Calculated properties

## tetragonal CrNi15Zn4 intermetallic in P4/mmm, #123
r²SCAN + spin-orbit coupling results
orbital moments (spins along c, Cr): 0.010 μB
orbital moments (spins along a, Cr): 0.002 μB

## tetragonal manganese iron aluminum sulfide (MnFeAlS4) in P4_122, #91
r²SCAN + spin-orbit coupling results
orbital moments (spins along c, Mn): 0.006 μB
orbital moments (spins along c, Fe): 0.037 μB
orbital moments (spins along a, Mn): 0.006 μB
orbital moments (spins along a, Fe): 0.037 μB